Computed values

* ThZn4 (I4/mmm), Vac_Zn[0] (5-fold site), under -1.5% of biaxial strain in the (001) plane, 25-atom cell: DFT (PBEsol) average outward displacement of the defect's nearest neighbors -0.251 Å, maximum host-atom displacement 0.355 Å
* PaIr3 (P4/mmm), Vac_Ir[0] (site 1 of 2), under +2.4% of biaxial strain in the (001) plane, 32-atom cell: DFT (PBEsol) average outward displacement of the defect's nearest neighbors -0.019 Å, maximum host-atom displacement 0.096 Å
* HgZn2Sn3P6 (P-4m2), Hg_Zn[0], 24-atom cell: DFT (PBE) average outward displacement of the defect's nearest neighbors 0.140 Å, maximum host-atom displacement 0.163 Å
* Nb3Ag (P2/m), Ag_Nb[0] (site 1 of 2), 32-atom cell: DFT (r2SCAN) average outward displacement of the defect's nearest neighbors 0.017 Å, maximum host-atom displacement 0.118 Å
* Mo4Se7Te (P3m1), neutral Se vacancy (site 5 of 7), 36-atom cell: PBE+D3(BJ) average outward displacement of the defect's nearest neighbors 0.027 Å, maximum host-atom displacement 0.101 Å
* stishovite (SiO2) (P4_2/mnm), Vac_Si[0], 24-atom cell: DFT (LDA) average outward displacement of the defect's nearest neighbors 0.102 Å, maximum host-atom displacement 0.131 Å
* A-type Y2O3, Vac_O[0] (4-fold site), 30-atom cell: DFT (PBEsol) average outward displacement of the defect's nearest neighbors 0.006 Å, maximum host-atom displacement 0.058 Å
* ZrTiSi4 (Amm2), Vac_Si[0] (site 2 of 4), 30-atom cell: DFT (r2SCAN) average outward displacement of the defect's nearest neighbors -0.036 Å, maximum host-atom displacement 0.256 Å
* WMoSeTe3 (P3m1), neutral W-on-Te antisite (site 1 of 3), 24-atom cell: rev-vdW-DF2 average outward displacement of the defect's nearest neighbors -0.237 Å, maximum host-atom displacement 0.254 Å
* Hf2Ti6CN7 (I4/mmm), Vac_N[0] (site 1 of 3), 32-atom cell: DFT (PBEsol) average outward displacement of the defect's nearest neighbors 0.072 Å, maximum host-atom displacement 0.115 Å
* CdO (F-43m), Vac_O[0], 32-atom cell: DFT (PBE) average outward displacement of the defect's nearest neighbors -0.208 Å, maximum host-atom displacement 0.208 Å
* MoCrAl (I4mm), Vac_Mo[0], 27-atom cell: DFT (PBE) (remark: doubtful) average outward displacement of the defect's nearest neighbors -0.031 Å, maximum host-atom displacement 0.147 Å
* TiNbCo4 (F-43m), Nb_Ti[0], 24-atom cell: DFT (PBE) average outward displacement of the defect's nearest neighbors 0.009 Å, maximum host-atom displacement 0.022 Å
* CdZnSiO4 (I2_12_12_1), Si_Cd[0], 28-atom cell: DFT (PBEsol) average outward displacement of the defect's nearest neighbors -0.400 Å, maximum host-atom displacement 0.608 Å
* ScZrCo4 (F-43m), Vac_Co[0], 24-atom cell: DFT (PBEsol) average outward displacement of the defect's nearest neighbors 0.011 Å, maximum host-atom displacement 0.046 Å
* normal spinel MgGa2O4, Vac_Mg[0], 28-atom cell: DFT (PBE) average outward displacement of the defect's nearest neighbors 0.131 Å, maximum host-atom displacement 0.139 Å